DFT results

Q: What does r²SCAN give for Ni_B in cubic BAs (ground-state structure at each charge state q) (remark: not checked against measurements)?
A: The principal value of the isotropic elastic dipole tensor, P, for q = 0 (positive = expansive) is 9.0 eV.

Task: estimate the r²SCAN result for Na_i in zinc-blende ZnSe (space group F-43m, No. 216) (minimum-energy geometry along the jump path) (remark: not checked against measurements).
Answer: isotropic elastic dipole in charge state +1 with the Fermi level at the VBM (positive for lattice expansion) 7.1 eV

Q: What does HSE give for Ag on In's site in zinc-blende InP (space group F-43m) (in its lowest form at each charge)?
A: The isotropic elastic dipole in charge state -2 with the Fermi level at the VBM (positive for lattice expansion) is -1.4 eV.

Task: estimate the HSE result for interstitial Mn in zinc-blende ZnS (space group F-43m) (in the lowest form on its migration path) (remark: not checked against measurements).
Answer: isotropic elastic dipole in charge state +2 with the Fermi level at the VBM (positive for lattice expansion) 12.0 eV

Q: What does DD-r2SCAN give for Cd_Ga in cubic GaP (ground-state structure at each charge state q) (remark: not checked against measurements)?
A: The isotropic elastic dipole in charge state -1 with the Fermi level at the VBM (positive for lattice expansion) is 5.0 eV.

Task: estimate the HSE result for Sn_Al in B3 AlAs (ground-state structure at each charge state q) (remark: not checked against measurements).
Answer: isotropic elastic dipole in charge state +1 with the Fermi level at the VBM (positive for lattice expansion) 4.5 eV

Task: estimate the GGA-PBEsol result for Hf_Ta in rock-salt TaC (remark: not checked against measurements).
Answer: triply degenerate eigenvalue of the elastic dipole tensor (> 0 for dilatation of the crystal) 4.5 eV

Q: What does GGA-PBEsol give for Hf_Fe in bcc Fe (remark: the same calculation in RPBE missed its lab check)?
A: The triply degenerate eigenvalue of the elastic dipole tensor (> 0 for dilatation of the crystal) is 12.8 eV.

Task: estimate the r²SCAN result for Sb_Ga in zinc-blende GaSb (ground-state structure at each charge state q) (remark: not checked against measurements).
Answer: isotropic elastic dipole in charge state +2 with the Fermi level at the VBM (positive for lattice expansion) 7.3 eV

Q: What does HSE give for Ru on Ga's site in zinc-blende GaAs (space group F-43m) (in its lowest form at each charge)?
A: The isotropic elastic dipole in charge state +1 with the Fermi level at the VBM (positive for lattice expansion) is -1.4 eV.